Calculated properties

Crystal; Theory; Barrier to O₂ dissociation [eV]; O₂ dissociative chemisorption energy [eV]; Work function Φ before O₂ reaches the surface [eV]
O₂ on a Ru monolayer on Re(0001) with 1/4 ML of preadsorbed O; BEEF-vdW (VASP, free layers: 2, k points: 12, layers: 4, spin orbit: False); 0.00; -3.79; 5.16
O₂/Ir(111) system at 3/4 ML O precoverage; the mean of r²SCAN and BEEF-vdW; 1.04; -0.25; 6.45
O₂ on an initially clean niobium (110) face; the mean of r²SCAN and BEEF-vdW; 0.00; -9.69; 4.64
O₂ on the oxygen-covered (111) face of platinum (+2% applied strain, 3/8 monolayer, adsorbed O at a distance from the pair); BEEF-vdW (Quantum ESPRESSO); 0.22; -0.92; 6.23
O2 on Rh(111) at -2% strain, with oxygen at 1/2 ML; BEEF-vdW (Quantum ESPRESSO); 0.47; -0.75; 6.60
O₂ on O-precovered Mo(110) (θO = 3/8 ML, O adjacent to the pair); BEEF-vdW (VASP); 0.00; -6.61; 5.38